First-principles data

Compound	Symmetry	Case	Theory	Remark	Result	lab value
TiMoS4	No. 187	uniaxially strained by +1.5% along [1-100], zero transverse strain	GFN1-xTB (tight binding)	doubtful: it relaxed to a cell whose proportions differ from the given one's by over 8%	theoretical direct band gap 0.455 eV	-
SnWSe4	No. 10	-	DFT (PBE)	doubtful: it includes the strain energy of another functional's geometry	formation energy from the elements -0.26 eV/atom	-
SnS2	-	2D form, in the WS2 lattice	DFT (PBEsol)	-	average nearest-neighbor distance 2.516 Å; separation of the outermost nuclei along the surface normal 3.481 Å; average distance from the Sn site to its 6 nearest neighbors 2.516 Å	-
CoSbS	P213	-2.4% biaxial strain in the (001) plane, other dimensions held	DFT (PBEsol)	without LO-TO splitting	highest optical phonon frequency at Γ 376 cm-1	-
MgZn2S3	No. 9	-	r2SCAN meta-GGA	-	crystal density 3.387 g/cm^3; average nearest-neighbor distance 2.350 Å; a-axis length 6.704 Å; unit-cell edge length b 11.63 Å; c 6.695 Å; conventional unit cell angle β 109.3 °	-
Rb4KNaAu2O2	No. 123	-3% biaxial strain parallel to (001)	PBEsol+D3	-	mean atomic volume 26.9 A^3/atom	-
wurtzite CdS	P63mc	at 4 GPa	GW (G₀W₀@PBE)	-	theoretical direct band gap 2.087 eV	CdS (P63mc) at ambient pressure: band gap 2.4 eV (295 K)
Mn2Sb	No. 129	ferromagnetic	LAK	-	density of states N(E) averaged over approximately E_F ± 0.2 eV 0.505 states/eV per atom; spin polarization near the Fermi level -3.70 %; largest atomic spin magnetic moment 3.708 Bohr magnetons	Mn2Sb (P4/nmm): ordered moment 2.1 μB (for Mn, site I, neutron diffraction)